First-principles data

Crystal, Space group, System, experimental value, Functional, Remark, Result
substitutional F on the O site in amorphous Ga-Zn-O (Ga:Zn = 1:5), -, "on O site, pre-defect bond distances 1.82 Å to Ga and 1.96/2.02/2.38 Å to Zn, E_C − E_F = 0, w.r.t. ½F2 and ½O2", -, HSE06, a learned potential made the glass; not checked against measurements; one site in one model, formation energy (charge +1) -0.41 eV; formation energy (charge -1) 0.08 eV
amorphous In-Ga-Zn oxide (In:Ga:Zn = 2:1:2), -, "Zn atom (bonded to 4 O; 3.76 Å from the defect) at an O vacancy (charge 0; the missing O was bonded to 2 Ga and 1 Zn; nearest metals Ga at 1.4 Å, Ga at 1.7 Å, Zn at 2.0 Å, Zn at 3.0 Å and In at 3.2 Å)", -, LAK on r2SCAN geometries, such values missed their lab check; a learned potential made the glass, quadrupole coupling C_Q of ⁶⁷Zn -21.8 MHz
gas-phase ion-pair formation e⁻ + SnF4(OMe2) → SnF4⁻ + Me2O⁺ + e⁻, -, -, -, PBE0-D3(BJ)//ωB97X-D3(BJ), not checked against measurements, thermochemical threshold energy at 0 K 7.93 eV
gaseous RhCl3⁻, -, "quartet, anion of: rhodium trichloride", -, ωB97X-D3(BJ), a ground state's spin is unsure, harmonic wavenumber (mode 1 of 6 in ascending order) 73 cm-1; harmonic wavenumber (mode 2 of 6 in ascending order) 73 cm-1; harmonic wavenumber (mode 3 of 6 in ascending order) 82 cm-1; harmonic wavenumber (mode 4 of 6 in ascending order) 296 cm-1; harmonic wavenumber (mode 5 of 6 in ascending order) 318 cm-1; harmonic wavenumber (mode 6 of 6 in ascending order) 318 cm-1
polar o-phase (Pca21) ZrO2 (101) film with 8 layers of metal ions and vacuum on both sides, -, "c as the polar axis, biaxial strain of -3%, OH⁻/H⁺ adsorbed on the positive/negative polar surfaces, 1 each per 35 Å²", -, r2SCAN+rVV10, not checked against measurements, polar displacement in the film's middle as a share of the bulk's (along the bulk's direction) 109 %; polar displacement of the cations relative to the anions in the film's middle (in-plane magnitude) 0.234 Å; polar displacement of the cations relative to the anions in the film's middle (toward the positive face) 0.248 Å
zinc blende GaN with Zn on 4.17% of the cation sites and O on 4.17% of the anion sites, -, "stress-free, one quasi-random Ga46Zn2N46O2 cell", -, PBEsol, not checked against measurements, lattice constant a 4.502 Å
C15 ZrZn2, Fd-3m, -, formation enthalpy = -148 kJ/mol (298 K), rev-vdW-DF2, not checked against measurements, energy of formation -0.30 eV/atom
"methylated amorphous SiO2 (a model of SiOCH), with 2.8 Si-CH3 and 1.4 OH per nm²", -, "reaction acetone → C3H6O(CH3)* (in which the surface's Si-C bond parts, with what it took from the surface in brackets), 1.45 nm² cell, gas at 10 Pa", -, transition-state theory on ωB97M-V//r2SCAN+rVV10, r2SCAN+rVV10 missed its lab check on sticking probabilities; one patch of a glass that a learned potential made; the slab may have a lower form; with estimated vibrations, log10 of the rate constant of the reaction from the adsorbed state in s⁻¹ (250 °C) -18.3
the gas-phase reaction Hf(CH3)2Cp2 + Si(OH)(OSiH3)3 → Hf(CH3)Cp2(OH) + Si(CH3)(OSiH3)3, -, second reactant: a molecular model of a lone silanol; surface modeled: silica, -, ωB97X-D3(BJ), -, "activation entropy at 298 K and 1 bar (from separated reactants, singlet path) -270.6 J/(mol K); zero-point contribution to the activation enthalpy (from separated reactants, singlet path) 17.7 kJ/mol"
LaZn4, Cmcm, "r2SCAN-relaxed structure, c < a < b", -, r2SCAN with spin–orbit coupling, -, ballistic conductance per area (across the (111) plane) 0.451 ×10¹⁵ S/m²
amorphous In-Ga-Zn oxide (In:Ga:Zn = 1:3:6), -, "O atom (neighbours Zn at 1.88 Å (which has 4 O), Zn at 1.99 Å (4 O), Zn at 2.03 Å (4 O), Zn at 2.09 Å (4 O); 3.8 Å from the defect) at an O vacancy (charge 0; the missing O was bonded to 2 Ga and 2 Zn; nearest metals Ga at 1.4 Å, Ga at 1.6 Å, Zn at 2.1 Å, Zn at 2.5 Å and Zn at 3.3 Å), 1 eV broadening, energy scale calibrated to ZnO's measured peak", -, r2SCAN with a full core hole, such values missed their lab check; a learned potential made the glass, onset of the O K-edge absorption (where the cross-section reaches 0.25 Mb) 532.02 eV; centroid of the O K-edge absorption (over 528 to 548 eV) 538.57 eV; peak energy of the O K-edge absorption (1st of 3 peaks) 534.6 eV; peak energy of the O K-edge absorption (2nd of 3 peaks) 536.8 eV; peak energy of the O K-edge absorption (3rd of 3 peaks) 542.4 eV
amorphous In-Ga-Zn-O (In:Ga:Zn = 4:1:1), -, "H atom (of a hydroxyl; nearest O at 0.982 and 1.84 Å; its O has In at 2.16 Å (which has 5 O), In at 2.18 Å (5 O)) at an O vacancy holding two H (charge +2; as one H on metal and a hydroxyl; the missing O was bonded to 3 In and 1 Ga; nearest metals In at 2.2 Å, In at 2.2 Å, In at 2.3 Å, Ga at 2.4 Å and In at 3.1 Å)", -, HSE06 on r2SCAN geometries, "such values missed their lab check, which had only other elements; a learned potential made the glass", quadrupole coupling C_Q of ²H 0.239 MHz; field-gradient asymmetry η 0.10
fluorine incorporated in place of oxygen in an amorphous InGaZnO4 network quenched at 3 kelvin per picosecond, -, "charge +1, as a fluoride ion, with F bonded to Zn at 1.95 Å, Zn at 2.21 Å, In at 2.24 Å", -, r²SCAN, a learned potential made the glass, "highest harmonic wavenumber of the defect's atoms, with the host held 377 cm-1; Bader charge of that F -0.78 e"
"oxygen vacancy in amorphous mixed In–Zn oxide, metal ratio In:Zn = 1:5", -, "averaged over 9 sites, each O site surrounded by 1 In + 3 Zn, Fermi level at the conduction band minimum, referenced to ½O2", -, HSE06, "a learned potential made the glass; not checked against measurements; some of its traps are shallow in r2SCAN, and may ionise in a larger cell", formation energy (charge 0) 3.55 eV
wurtzite GaN with Sr on 25% of the cation sites and Ge on 25% of the cation sites, -, "stress-free, one quasi-random Ga24Sr12Ge12N48 cell", -, r²SCAN, "not checked against measurements; the gap is narrow, which makes responses unsure", static permittivity perpendicular to c (at fixed strain) 12.99; static permittivity along c (at fixed strain) 14.05
the gas-phase dissociative electron attachment e⁻ + MoCpCl(CO)3 → MoCl(CO)3 + Cp⁻, -, -, -, ωB97M-V//ωB97X-D3(BJ), not checked against measurements, thermochemical threshold energy at 0 K 1.67 eV
the reaction SiHOCH3* → SiOCH3* + H* on Si-terminated NbSi2(10-12), -, -, -, rev-vdW-DF2, this method missed its lab check; the surface itself rearranges, activation barrier from the adsorbed reactant 0.09 eV
the aqueous cleavage of the Si-N bond of Si(OH)3-NHSiF3 (a cluster model of silicon nitride) by H3PO4, -, "3 further explicit waters, etchant at 1 mol/L, an alternative to the lowest path found, associative path", -, LC-ωPBE-D3(BJ)/SMD//B3LYP-D4, this method missed its lab check; ωB97M-V's Si-N barriers are far below those from measured etch rates, Gibbs energy barrier at 25 °C (largest rise from the reactants or any minimum reached first) 62.9 kJ/mol
a-HfO2 (6.7 OH/nm²), -, "reaction PH2(tBu) → PH(tBu)* + H* (PH2(tBu) = (tert-butyl)phosphine), in-plane cell area 1.19 nm²", -, ωB97M-V//r2SCAN+rVV10, "r2SCAN+rVV10 missed its lab check on barriers; from a constrained structure, not a true saddle; one patch of a glass that a learned potential made", activation barrier (from the adsorbed state) 2.23 eV; transition-state energy (relative to the separated reactants) 1.16 eV
"CH3F adsorbed on Si0.5Ge0.5(100)-(2×1), with one H on each dimer atom", -, "coverage 0.82 per nm², intact", -, r2SCAN+rVV10, one random arrangement of the alloy, net Bader charge on the adsorbate -0.03 e; vacuum level shift on adsorption -0.42 eV
an isolated pair of neutral Mo and Os atoms, -, "lowest electronic state found, spin-unrestricted", -, scalar-relativistic r2SCAN, -, net number of unpaired spins (0.45 Å apart) 4; net number of unpaired spins (0.5 Å apart) 4; net number of unpaired spins (0.6 Å apart) 4; net number of unpaired spins (0.7 Å apart) 4; net number of unpaired spins (0.9 Å apart) 2; net number of unpaired spins (1 Å apart) 2
the gas-phase dissociative ionization e⁻ + GeCl4(NH3) → GeCl3(NH3) + Cl⁺ + 2 e⁻, -, -, -, PBE0-D3(BJ)//ωB97X-D3(BJ), not checked against measurements, thermochemical threshold energy at 0 K 16.27 eV
β-Ga2O3 (space group C2/m) doped with 1.6×10²¹ cm⁻³ Hf (4.17% substitution on the Ga sublattice), -, "neutral dopants periodically arranged on C_s sites with 6-fold oxygen coordination, undoped lattice constants from r2SCAN, SOC omitted", -, LAK on r2SCAN geometries, the same calculation in HSE06 missed its lab check, optical effective mass along a (undoped host with as many electrons in rigid bands) 0.498 m_e; optical effective mass along b (undoped host with as many electrons in rigid bands) 0.478 m_e; optical effective mass normal to a and b (undoped host with as many electrons in rigid bands) 0.475 m_e
non-crystalline Al2O3, -, "reaction Al-O + HF → Al-F + H-O of one molecule with one Al-O bond, at one Al–O–Al linkage of 125°, 1.68 Å breaking bond selected for a low-energy final state, target Al bonded to 4 O, leaving O to 2 Al", -, r2SCAN+rVV10, this method missed its lab check on reaction energies; a learned potential made the glass; other bonds change too; the search is unsure in glasses with a metal; the molecule falls apart with no barrier; the attacked bond doesn't fully break, "free energy of reaction (each gas at 1 bar, 25 °C) -1.04 eV; free energy of reaction (each gas at 1 bar, 400 °C) -0.44 eV; free energy of reaction (each gas at 1 bar, 900 °C) 0.34 eV"